amorphous SiO₂ with 4.1 OH/nm², reaction Ru(tmm)(CO)3 → Ru(tmm)(CO)2* + CO (Ru(tmm)(CO)3 = tricarbonyl(trimethylenemethane)ruthenium) at a full inhibitor layer of 1,3-dimethylimidazol-2-ylidene (bound by IMe + H* → C5H9N2*; 0.7 per nm²), supercell area of 1.45 nm² by optB88-vdW//r²SCAN+rVV10 (remark: not checked against measurements; from a constrained structure, not a true saddle; one patch of a glass that a learned potential made; the slab has a lower form) => transition-state energy (relative to the separated reactants) 0.75 eV, activation barrier (from the adsorbed state) 1.65 eV, shift of the transition-state energy by the inhibitor (inhibited less uninhibited surface, each at its best site) 0.04 eV
amorphous Si₃N₄ film surface with NH₂ and NH site densities of 4.3 and 4.3 nm⁻², respectively, reaction N-H* + Ru(EtCp)2 → N-Ru(EtCp)* + EtCpH (Ru(EtCp)2 = bis(ethylcyclopentadienyl)ruthenium) at a full inhibitor layer of butanoic acid (bound by nPrCOOH + NH2* → C4H7O2* + NH3; 4.3 per nm²), supercell area of 1.16 nm² by optB88-vdW//r²SCAN+rVV10 (remark: not checked against measurements; from a constrained structure, not a true saddle; its edge-sharing tetrahedra may be unusually reactive; one patch of a glass that a learned potential made; the slab has a lower form) => transition-state energy (relative to the separated reactants) 5.22 eV, activation barrier (from the adsorbed state) 6.29 eV, shift of the transition-state energy by the inhibitor (inhibited less uninhibited surface, each at its best site) 3.92 eV
clean (111) facet of Cu, reaction RuO4 → RuO3* + O* at a full inhibitor layer of aniline (bound by aniline → C6H6N* + ½ H2; 5.4 per nm²), supercell area of 1.48 nm² by r²SCAN+rVV10 (remark: not checked against measurements; the top may be a constrained point on the way into the layer) => transition-state energy (relative to the separated reactants) 2.96 eV, shift of the transition-state energy by the inhibitor (inhibited less uninhibited surface, each at its best site) 5.77 eV
clean (0001) facet of Ru, reaction [CO2]H* + RuO4 → [CO2]ORuO2(OH)* at a full inhibitor layer of HCOOH (bound by HCOOH → CHO2* + ½ H2; 7.6 per nm²), supercell area of 1.57 nm² by r²SCAN+rVV10 (remark: not checked against measurements) => transition-state energy (relative to the separated reactants) -0.51 eV, activation barrier (from the adsorbed state) 1.06 eV, reaction energy (from the separated reactants to the adsorbed products) -2.25 eV
clean (110) facet of W, reaction Ta(NtBu)(NMe2)3 → C10H26N4Ta* + H* (by C-H scission; Ta(NtBu)(NMe2)3 = (tert-butylimido)tris(dimethylamido)tantalum) at a full inhibitor layer of butanethiol (bound by BuSH → C4H9* + S* + ½ H2; 2.7 per nm²), less one molecule per cell,, supercell area of 1.48 nm² by r²SCAN+rVV10 (remark: not checked against measurements; an unconfirmed saddle; the inhibitors move aside, over an unknown barrier) => transition-state energy (relative to the separated reactants) -0.30 eV, activation barrier (from the adsorbed state) 0.80 eV, shift of the transition-state energy by the inhibitor (inhibited less uninhibited surface, each at its best site) 3.72 eV
amorphous Al₂O₃ with 7.2 OH/nm², reaction O-H* + Mo(NtBu)2(NMe2)2 → O-Mo(NtBu)2(NMe2)* + HNMe2 (Mo(NtBu)2(NMe2)2 = bis(tert-butylimido)bis(dimethylamido)molybdenum) at a full inhibitor layer of ethanol (bound by EtOH + OH* → C2H5O* + H2O; 5.4 per nm²), supercell area of 1.11 nm² by rev-vdW-DF2//r²SCAN+rVV10 (remark: not checked against measurements; a surface atom is drawn up, over an unknown barrier; an unconfirmed saddle; one patch of a glass that a learned potential made; the slab has a lower form) => transition-state energy (relative to the separated reactants) 2.03 eV, shift of the transition-state energy by the inhibitor (inhibited less uninhibited surface, each at its best site) 2.92 eV
clean (110) facet of Mo, reaction MoO2Cl2 → MoO2Cl* + Cl* at a full inhibitor layer of methanethiol (bound by MeSH → CH3S* + ½ H2; 7.8 per nm²), supercell area of 1.54 nm² by rev-vdW-DF2//r²SCAN+rVV10 (remark: not checked against measurements; an inhibitor lifts off the surface, over an unknown barrier; an unconfirmed saddle; includes a rearrangement of the surface; the inhibitors move aside, over an unknown barrier) => transition-state energy (relative to the separated reactants) -0.08 eV
amorphous HfO2 with 6.7 OH per nm², reaction O-H* + Hf(OtBu)4 → O-Hf(OtBu)3* + tBuOH (Hf(OtBu)4 = tetrakis(tert-butoxo)hafnium) at a full inhibitor layer of trimethoxy(propyl)silane (bound by Si(nPr)(OMe)3 + H* → SiC5H13O2* + CH4O; 2.5 per nm²), less one molecule per cell,, 1.19 nm² cell by optB88-vdW//r²SCAN+rVV10 (remark: not checked against measurements; from a constrained structure, not a true saddle; one patch of a glass that a learned potential made; the top may be a constrained point on the way into the layer) => transition-state energy (relative to the separated reactants) -0.50 eV, shift of the transition-state energy by the inhibitor (inhibited less uninhibited surface, each at its best site) 1.55 eV